Fe2CoPd9 (space group P4/mmm), Pt substituting for Pd (site 1 of 4), 1 in 36 by r2SCAN meta-GGA => ΔE_sub -0.18 eV
GeLa8Se7 (space group I4/mmm, no. 139), P dopant on a Se site (site 2 of 2), 1 out of 14 by BEEF-vdW (remark: doubtful: it includes the strain energy of another functional's geometry) => ΔE_sub 0.46 eV
As4Ga3In3P2 (space group P3m1, no. 156), Cd dopant on an In site (next to 4 P), 1 out of 9 by DFT (PBEsol) => ΔE_sub 0.76 eV
AgAlCu5Pt (space group R3m, no. 160), Li dopant on an Ag site, 1 out of 4 by r2SCAN meta-GGA => ΔE_sub -0.84 eV
F4K2Zn (space group I4/mmm, no. 139), O dopant on a F site (6-fold site), 1 out of 20 by HSE06 hybrid DFT => ΔE_sub 3.85 eV
β-O7Si2Y2 (space group C2/m, no. 12), Pb dopant on a Si site, 1 out of 6 by r2SCAN+rVV10 => ΔE_sub 8.17 eV
Ge2Ta (space group P3212, no. 153), W dopant on a Ta site, 1 out of 9 by vdW-DF3-opt2 (remark: doubtful: it includes the strain energy of another functional's geometry) => ΔE_sub 1.10 eV
H6Na4Ru (space group R-3c, no. 167), Rh dopant on a Ru site, 1 out of 4 by MACE-MPA-0+D3(BJ) (machine-learned potential) => ΔE_sub -0.13 eV
K2AuP (space group Cmcm), Hg substituting for Au, 1 in 8 by DFT-LDA (remark: doubtful: it includes the strain energy of another functional's geometry) => ΔE_sub 0.99 eV
Co3Ir3NbW (space group Amm2, no. 38), Ru dopant on an Ir site (site 1 of 2), 1 out of 12 by r2SCAN meta-GGA => ΔE_sub 0.55 eV
Gd2O7Ti2 pyrochlore, La dopant on a Gd site, 1 out of 8 by mBEEF (remark: doubtful: it includes the strain energy of another functional's geometry) => ΔE_sub -0.21 eV
Co5Ge3 (space group P63/mcm, no. 193), Pb dopant on a Ge site, 1 out of 12 by PET-OMat-S (machine-learned potential) => ΔE_sub 2.36 eV